Computed values

Sc2InAlN4 (space group P2/m), +3.6% uniaxial strain along [100], other dimensions held
functional: DD-RSH-CAM
calculated minimum vertical band gap: 2.932 eV

K4H2ClBr (space group P2/m), at 2 GPa
functional: LDA
calculated minimum vertical band gap: 3.767 eV